DFT results

* orthorhombic Ho2GeSi (Amm2): r²SCAN E_form -0.93 eV/atom